Computed values

Compound	Symmetry	Case	Functional	Remark	Result
Zn2TiO4	P4322	-	r2SCAN	-	shear modulus of elasticity 66 GPa; modulus of elasticity in tension 175 GPa
Co<sub>2</sub>MnSb	P4/mmm	-	r2SCAN	-	bulk modulus B 172 GPa
Ta12Al3BC8	P-62m	no spin	r2SCAN	-	theoretical band-gap energy 0.00 eV
Gd<sub>3</sub>ScMo<sub>6</sub>O<sub>24</sub>	P1	-	r2SCAN	the magnetic order is undecided	net magnetization 0.62 Bohr magnetons per atom
La<sub>3</sub>AlSn<sub>3</sub>	C2/m	-	r2SCAN	-	cell volume per atom 29.6 Å3/atom
YMgPd	P-62m	-	r2SCAN	-	cell volume per atom 21.6 Å3/atom
HfMoO<sub>4</sub>	Cmmm	-	r2SCAN	-	ρ<sub>calc</sub> 7.78 g cm⁻³; E<sub>hull</sub> (compound itself excluded from the hull) 128 meV atom⁻¹; energy of cohesion 6.72 eV per atom
PbSb2Te4	R-3m	-	HSE06	-	theoretical direct band gap 0.61 eV; theoretical band gap with SOC 0.09 eV
NbBS (0001) surface	R-3m	-	r²SCAN+rVV10	-	vacuum work function 5.84 eV
LiVP2Se6	C2	-	r²SCAN+rVV10	-	formation enthalpy -0.59 eV per atom
ScMn<sub>6</sub>GaGe<sub>5</sub>	P-6m2	-	r2SCAN	-	ρ<sub>calc</sub> 7.21 g cm⁻³; E<sub>hull</sub> (compound itself excluded from the hull) 19 meV atom⁻¹; energy of cohesion 3.79 eV per atom; N(E<sub>F</sub>) 0.38 per eV per atom
ordered BeSnAs<sub>0.5</sub>P<sub>1.5</sub>	C2	aluminum on the beryllium site	a hydrogen-like model (on r²SCAN's band mass)	a hydrogen-like estimate	donor level below the CBM (HSE06) 0.03 eV; HSE06 energy separation between the deepest defect level and the nearest band edge 0.03 eV
SrPdAl<sub>6</sub> (1 0 2) surface	P4/mmm	-	r2SCAN	-	E<sub>ad</sub> (intact H<sub>2</sub>, r2SCAN) -0.09 eV
CaNiBN	P4/nmm	-	r2SCAN	-	bulk modulus B 139 GPa
PbS	Pnma	Bi on Pb's site	derived from HSE06, and from a hydrogen-like model (on r²SCAN+rVV10's band mass), and from the study of a defect (r²SCAN+rVV10, against HSE06's band edges)	-	E<sub>f</sub>(ionized donor, E<sub>F</sub> = E<sub>CBM</sub>) 0.80 eV
AgAlGeSe<sub>4</sub>	I-4	-	r²SCAN+rVV10	-	cell volume per atom 24.8 Å3/atom
MgSiAsP	I2<sub>1</sub>2<sub>1</sub>2<sub>1</sub>	start: r²SCAN, carriers: electrons	G0W0@r²SCAN	-	smallest principal electron effective mass (G₀W₀) 0.35 mₑ; largest principal electron effective mass (G₀W₀) 0.40 mₑ; assured electron density-of-states effective mass (G0W0) 0.36 mₑ; n-type Fermi surface complexity factor N<sub>v</sub>*K* from G0W0 1; assured Fermi surface complexity factor for electrons from G0W0 1
ordered BeSn<sub>0.5</sub>Ge<sub>0.5</sub>As<sub>2</sub>	I-4	-	r2SCAN	-	ρ<sub>calc</sub> 5.03 g cm⁻³; E<sub>hull</sub> (compound itself excluded from the hull) 11 meV atom⁻¹; energy of cohesion 3.51 eV per atom
L21 CeCu₂In	-	-	r2SCAN	the magnetic order is undecided	net magnetization 0.22 Bohr magnetons per atom
Ba<sub>7</sub>TiTa<sub>8</sub>O<sub>16</sub>N<sub>8</sub>	Pm	-	r2SCAN	-	shear modulus of elasticity 71 GPa; modulus of elasticity in tension 176 GPa
ordered CdSnSb<sub>1.5</sub>P<sub>0.5</sub> (1 1 1) surface	C2	-	r2SCAN	-	E<sub>surf</sub> 0.44 J/m2
Ca<sub>2</sub>RuSi<sub>2</sub>	C2/m	-	r2SCAN	-	net magnetization 0.00 Bohr magnetons per atom
Sc<sub>2</sub>AsS	Pnma	-	r2SCAN	-	formation enthalpy -1.82 eV per atom
ordered CuIn<sub>0.5</sub>Ga<sub>0.5</sub>Te<sub>2</sub>	I-4	-	r²SCAN+rVV10	-	ρ<sub>calc</sub> 6.02 g cm⁻³; E<sub>hull</sub> (compound itself excluded from the hull) 4 meV atom⁻¹; energy of cohesion 3.30 eV per atom